N2 Si1 Zn1 [P-6m2] | PBE+D3(BJ) | lattice constant a: 3.141 angstrom | cell parameter along the c axis: 5.394 angstrom | calculated density: 4.378 g/cc | average distance from each atom to its closest neighbor: 1.813 angstrom
Co6 Ga6 Tb1 [Immm] | DFT (PBE) | lattice constant a: 5.052 angstrom | unit cell dimension b: 8.192 angstrom | cell parameter along the c axis: 8.629 angstrom
graphite (C) [P6_3/mmc] | rev-vdW-DF2 | lattice constant a: 2.466 angstrom | cell parameter along the c axis: 6.615 angstrom | calculated density: 2.291 g/cc | average distance from each atom to its closest neighbor: 1.424 angstrom | shortest distance between carbon and a neighbouring atom: 1.424 angstrom; vs experiment: a = 2.461, c = 6.708 Å (graphite, 288 K, X-ray diffraction), density 3.51 g/cm³ (lonsdaleite (hexagonal diamond), calculated density)
ordered In0.5Ga0.5AlO3 [Cm] | DFT (PBE) | lattice constant a: 12.49 angstrom | unit cell dimension b: 3.095 angstrom | cell parameter along the c axis: 5.948 angstrom | calculated density: 4.964 g/cc | average distance from each atom to its closest neighbor: 1.866 angstrom | angle β between the conventional lattice vectors a and c: 103.2 deg
Ba2 Cu1 O6 Te1 [I4/mmm], +3% biaxial strain in the (110) plane | DFT (PBEsol) | lattice constant a: 5.670 angstrom | cell parameter along the c axis: 8.570 angstrom | calculated density: 6.783 g/cc | average distance from each atom to its closest neighbor: 2.122 angstrom | shortest O–neighbor distance in the first coordination shell: 1.929 angstrom | longest O bond length in the first coordination shell: 2.152 angstrom
Cu2NiSn [Pm] | DFT-LDA | lattice constant a: 4.608 angstrom | unit cell dimension b: 4.224 angstrom | cell parameter along the c axis: 5.265 angstrom | calculated density: 9.869 g/cc | average distance from each atom to its closest neighbor: 2.548 angstrom | angle β between the conventional lattice vectors a and c: 90.47 deg
As2 Cl2 Nb1 Sb1 [P3m1] | PBE+D3(BJ) | lattice constant a: 3.496 angstrom | cell parameter along the c axis: 12.77 angstrom | calculated density: 5.347 g/cc | average distance from each atom to its closest neighbor: 2.682 angstrom
ordered Hf0.5Zr0.5O2 [P4/mmm], at 2 GPa | DFT (PBE) | lattice constant a: 3.593 angstrom | cell parameter along the c axis: 5.082 angstrom | calculated density: 8.446 g/cc | average distance from each atom to its closest neighbor: 2.196 angstrom | shortest Zr–neighbor distance in the first coordination shell: 2.207 angstrom | longest Zr bond length in the first coordination shell: 2.207 angstrom
C2 Si1 Ta1 [Pm], -0.75% uniaxial strain along [001] | r2SCAN meta-GGA | lattice constant a: 5.685 angstrom | unit cell dimension b: 3.214 angstrom | cell parameter along the c axis: 13.39 angstrom | calculated density: 7.912 g/cc | average distance from each atom to its closest neighbor: 1.939 angstrom | shortest Ta–neighbor distance in the first coordination shell: 2.016 angstrom
SmYFe6 [R3m] | DFT (PBE) | lattice constant a: 5.127 angstrom | cell parameter along the c axis: 49.10 angstrom
ordered Cd0.5Hg0.5S [Pmm2], -3% biaxial strain in the (100) plane | DFT (PBE) | lattice constant a: 4.351 angstrom | unit cell dimension b: 4.097 angstrom | cell parameter along the c axis: 17.32 angstrom | calculated density: 6.084 g/cc | average distance from each atom to its closest neighbor: 2.554 angstrom | shortest Cd–neighbor distance in the first coordination shell: 2.541 angstrom
B20 RuGe [P213] | r2SCAN meta-GGA | lattice constant a: 4.857 angstrom | calculated density: 10.07 g/cc | average distance from each atom to its closest neighbor: 2.451 angstrom | shortest Ge–neighbor distance in the first coordination shell: 2.451 angstrom | longest Ge bond length in the first coordination shell: 2.475 angstrom; vs experiment: a = 4.85 Å (cubic)